* amorphous SiO2 with 4.1 OH/nm², RuO4 adsorbed on a full inhibitor layer of 2,2,6,6-tetramethyl-3,5-heptanedione (enol) (bound by Hthd + OH* → C11H19O2* + H2O; 1.4 per nm²), less one molecule per cell,, cell footprint 1.45 nm²: transition-state theory on rev-vdW-DF2//r²SCAN+rVV10 (remark: not checked against measurements; one patch of a glass that a learned potential made; the slab has a lower form; with estimated vibrations) Arrhenius E_des for intact molecular desorption at 250 °C 0.27 eV, log10 of the first-order rate constant for molecular desorption in s⁻¹ at 150 °C 12.1, log10 of the first-order rate constant for molecular desorption in s⁻¹ at 250 °C 12.8